Formula & Space group & Method & Computed smallest direct gap from G0W0 with spin-orbit coupling [eV] & Computed energy of the minimum direct gap above E$_g$ in G₀W₀ with SO coupling [eV] \\
\hline
rhombohedral AlSe & #160 & G0W0 from r2SCAN (with r2SCAN's spin-orbit coupling added) & 3.58 & 1.37 \\
monoclinic CsCd$_2$I$_5$ & #11 & G0W0 from r2SCAN (with r2SCAN's spin-orbit coupling added) & 3.87 & 0.00 \\
chalcopyrite NaPN$_2$ & - & G0W0 from r2SCAN & 7.25 & 0.16 \\
orthorhombic SrPbO3 & Pnma & G0W0 from r2SCAN (with r2SCAN's spin-orbit coupling added) & 1.56 & 0.00 \\
anatase-type ZrO$_2$ & - & G0W0 from r2SCAN (with r2SCAN's spin-orbit coupling added) & 6.42 & 0.22 \\
tetragonal AuAlTe$_2$ & #122 & G0W0 from r2SCAN (with r2SCAN's spin-orbit coupling added) & 1.20 & 0.00 \\
orthorhombic perovskite CaZrO$_3$ & - & G0W0 from r2SCAN (with r2SCAN's spin-orbit coupling added) & 6.26 & 0.00 \\
orthorhombic In$_3$PTe$_3$ & #31 & G0W0 from r2SCAN (with r2SCAN's spin-orbit coupling added) & 0.68 & 0.00 \\